Computed values

Calculations on P replacing Si at the coincidence interface between Si-terminated CoSi2(111) and Si-terminated 3C-SiC(111) (one solute per 1.10 nm² of interface, lattice-matched at 9:13 surface cells with a 13.9° twist, mismatch strain of 1.5% and 1.5% taken up by SiC) with r2SCAN (remark: not checked against measurements; an idealized interface, with no sites tried inside the SiC) yield a free-surface segregation energy from a substitutional site in bulk CoSi2 (negative if bound) (solute on the CoSi2 fracture surface) of -0.91 eV.
Calculations on an O–Sc defect pair (O_i–Sc_Si) in 4H-SiC (4H polytype, charge +1, spin 1, on the quasi-cubic site of Si, about C1 symmetry, nucleus: Si with 4 C at 1.85 to 1.88 Å, 3.76 Å from the atom with the most spin) with DD-PBE0 on HSE06 geometries (remark: the ground state is unsure; the isotropic part lacks core polarization) yield an isotropic ²⁹Si hyperfine coupling a of 10.6 MHz and an axial ²⁹Si hyperfine coupling b (A∥ = a + 2b) of -0.58 MHz.
With r2SCAN with half a core hole, we obtain for an O atom (neighbours In at 2.10 Å (which has 4 O), In at 2.17 Å (4 O), In at 2.18 Å (6 O), In at 2.25 Å (7 O); 2.7 Å from the defect) at an O vacancy (charge 0; the missing O was bonded to 4 In; nearest metals In at 1.7 Å, In at 2.2 Å, In at 2.4 Å, In at 2.8 Å and In at 3.3 Å) in amorphous oxide of In and Ga in the atomic ratio 3:1 (spectral broadening 1 eV, measured ZnO peak used as the energy calibration standard) (remark: such values missed their lab check; a learned potential made the glass; it may ionize in a larger cell) an onset of the O K-edge absorption (where the cross-section reaches 0.25 Mb) of 530.78 eV, a centroid of the O K-edge absorption (over 528 to 548 eV) of 538.29 eV, a peak energy of the O K-edge absorption (1st of 3 peaks) of 533.6 eV, a peak energy of the O K-edge absorption (2nd of 3 peaks) of 537.8 eV and a peak energy of the O K-edge absorption (3rd of 3 peaks) of 541.9 eV.
Calculations on an O atom (bonded to 1 In and 2 Ga; 3.88 Å from the defect) at interstitial H (charge -1; as H on metal; nearest metals In at 1.8 Å, Ga at 2.5 Å, Ga at 2.7 Å, Ga at 2.9 Å and Ga at 3.0 Å) in amorphous oxide of In and Ga in the atomic ratio 1:5 with HSE06 on r2SCAN geometries (remark: such values missed their lab check; a learned potential made the glass; usually not the lowest form at this charge) yield a quadrupole coupling C_Q of ¹⁷O of 5.72 MHz.
With HSE06, we obtain for a F substitutional on Ge in GeSi3 [P-4m2] (ordered alloy) (remark: this method missed its lab check) a transition level below conduction band (+1/0) of 0.62 eV.
With DD-r2SCAN, we obtain for an Y–Y defect pair (Y_Al–Y_Al) in sapphire (Al2O3) (most favourable atomic arrangement for each defect charge) (remark: not checked against measurements) a relaxation volume (charge +1, Fermi level at the valence band top) of 25.4 Å³ and a relaxation volume (charge +1, Fermi level at the conduction band bottom) of 33.4 Å³.
Calculations on Mo(C6H6)2* dissociation into Mo(C6H6)* and C6H6* on Mo(321) with 6.6 preadsorbed CO per nm² (in-plane cell area 1.67 nm²) with harmonic transition-state theory on optB88-vdW//rev-vdW-DF2 (remark: the same calculation in rev-vdW-DF2 missed its lab check on clean surfaces' barriers; the saddle has no imaginary mode on a rigid slab; a lower path may have been missed; may be too fast, as any rise to the separated fragments isn't counted) yield a log10 of the reaction probability per collision from the gas (300 °C, if the layer doesn't block it) of 0.0.
With HSE06 on r2SCAN geometries, we obtain for an O atom (bonded to 2 In and 2 Zn; 3.08 Å from the defect) at an O vacancy holding one H (charge -1; as H on metal; the missing O was bonded to 2 In and 1 Ga; nearest metals In at 1.9 Å, Ga at 1.9 Å, In at 2.4 Å, Zn at 2.6 Å and Zn at 3.3 Å) in amorphous In-Ga-Zn oxide (In:Ga:Zn = 2:1:3) (remark: such values missed their lab check; a learned potential made the glass; it may ionize in a larger cell; metals trap two of the electrons, and in HSE06 such forms are almost never as stable as charge +1) a quadrupole coupling C_Q of ¹⁷O of 2.99 MHz.
With PBEsol ΔSCF on r2SCAN+rVV10 geometries, we obtain for a C atom (in C2H5S; bonded to 2 H, C and S) of reacted EtSH (split into C2H5S (on Si) and H (on Si)) on clean Si(111)-(2×2) adatom–rest-atom surface (surface coverage 0.65 nm⁻²) (remark: its lab check passed, but had no case like this; the real surface's full reconstruction is left out; other products may be lower) a core-level C 1s binding energy (from the vacuum level of the adsorbate-free surface, calibrated to one measured line) of 289.90 eV.
Calculations on a single In adatom at a B step (with a triangular microfacet) of Pd(111) with transition-state theory on RPBE with PBEsol's prefactor (remark: the same calculation in r2SCAN+rVV10 missed its lab check on barriers; the slab's magnetism may be an artefact) yield a rate per path of descending the step by a hop (25 °C) of 9e+06 s⁻¹, a rate per path of descending the step by a hop (100 °C) of 9.9e+07 s⁻¹, a rate per path of descending the step by a hop (250 °C) of 1.5e+09 s⁻¹ and a rate per path of descending the step by a hop (400 °C) of 7e+09 s⁻¹.
With r2SCAN+rVV10, we obtain for polar orthorhombic (Pca2_1) ZrO2, Sr on 3.12% of cation sites, compensating O vacancies on 1.56% of O sites, uncompensated O vacancies on 1.56% of O sites (relaxed lattice parameters and positions (zero stress), one Zr31SrO62 SQS, no configurational averaging) a density of 5.954 g/cm³ and an effective polar phonon frequency of 300 cm-1.
With harmonic transition-state theory on rev-vdW-DF2, we obtain for the reaction Ni(iPr-dad)2* → Ni(iPr-dad)* + iPr-dad* on Ni/Si-terminated NiSi(111) precovered with 2.6 H per nm² (1.54 nm² cell, iPr-dad: 1,4-diisopropyl-1,4-diazabutadiene) (remark: this method missed its lab check on clean surfaces' barriers; the layer rearranges into a higher form than its reference, and a lower one may exist; any barrier to entering the layer is left out; DFT didn't follow the whole path; the saddle is mainly another motion than the bond's breaking; may be too fast, as any rise to the separated fragments isn't counted) a log10 of the reaction probability per collision from the gas (300 °C, if the layer doesn't block it) of -4.4.
With LDA, we obtain for TiO2 (anatase, 16 f.u.) with Er on 1 of the Ti sites and F on 1 of the O sites (lowest-energy atomic arrangement found, Pmm2 after optimization at zero stress, referred to ideal anatase axes a ≤ b) (remark: not checked against measurements; functionals disagree on whether it's polar; includes local shifts around the defects) a mean polar displacement of Ti along a of 0.000 Å, a mean polar displacement of Ti along b of 0.000 Å and a mean polar displacement of Ti along c of 0.021 Å.
With ωB97X-D3(BJ), we obtain for an intermediate of the gas-phase ligand exchange Ni(acac)2 + SiCl4 → Ni(acac)Cl + SiCl3OC(CH3)(CHC(CH3)(O)) (triplet, with both the old and the new bonds; acac: acetylacetonate) a Si-O distance (bond that the reaction forms) of 1.78 Å and a Si-O Mayer bond order (bond that the reaction forms) of 1.47.
With HSE06, we obtain for interstitial H near the interface of amorphous Al2O3 on ZnO(11-20) (depth 2.3 Å in ZnO from interface 1, O-bonded (1) at charge +1, Zn-bonded (2) at charge -1) (remark: one site in one model; one charge is only metastable; this method missed its lab check) a transition level above valence band of amorphous Al2O3 (+1/-1) of 3.15 eV and a transition level below conduction band of amorphous Al2O3 (+1/-1) of 2.29 eV.
Calculations on subsurface interstitial N under the ferromagnetic Ni(111) surface (2.1 N atoms/nm², most stable site up to 2.15 Å deep) with RPBE on rescaled rev-vdW-DF2 geometries (remark: the same calculation in rev-vdW-DF2 missed its lab check on pure metals) yield an absorption energy (N taken from gaseous NH3 minus 3/2 H2, negative if exothermic) of 1.69 eV and an energy relative to N on the surface of 0.73 eV.